Crystal	Space group	System	Method	Remark	Result
OsAl	Pm-3m, No. 221	vacancy-mediated silicon diffusion, substitutional on the Al site, paired with an Al vacancy, chemical potentials limited by the elemental phases or spontaneous vacancy formation, competing compounds neglected	RPBE on r2SCAN geometries	the same calculation in r2SCAN missed its lab check; an upper bound; diffusion in real samples may be far faster	activation energy of diffusion with equilibrium vacancies (Os-rich) 5.49 eV; activation energy of diffusion with equilibrium vacancies (Al-rich) 6.22 eV
Ti5Si3	P6_3/mcm, No. 193	one B atom captured by the Si monovacancy, 9-fold Ti-coordinated B, relative to the defect-free host, chemical potentials of α-rhombohedral B and pure Si	r2SCAN+rVV10 on rescaled r2SCAN geometries	not checked against measurements	solution energy (without zero-point energy) 1.25 eV